{"formula": "O6SeSr2Zn", "sg": "Fm-3m, no. 225", "xc": "MACE-MPA-0 (machine-learned potential)", "Poisson's ratio (Hill average)": 0.267, "longitudinal speed of sound in a polycrystal [km/s]": 6.289, "transverse speed of sound in a polycrystal [km/s]": 3.546, "elastic Debye temperature [K]": 510.3}
{"formula": "CaF2-type CoSi2", "xc": "r²SCAN", "Poisson's ratio (Hill average)": 0.311, "longitudinal speed of sound in a polycrystal [km/s]": 7.860, "transverse speed of sound in a polycrystal [km/s]": 4.117, "elastic Debye temperature [K]": 590.8, "expt.": "Debye temperature 520 K (calorimetric, low-temperature specific heat)"}
{"formula": "Au4Zr", "sg": "I4/mmm, no. 139", "xc": "GGA-PBEsol", "Poisson's ratio (Hill average)": 0.422}
{"formula": "PtSe2", "sg": "Pa-3, no. 205", "xc": "r²SCAN", "Poisson's ratio (Hill average)": 0.356, "longitudinal speed of sound in a polycrystal [km/s]": 4.217, "transverse speed of sound in a polycrystal [km/s]": 1.996, "elastic Debye temperature [K]": 247.4}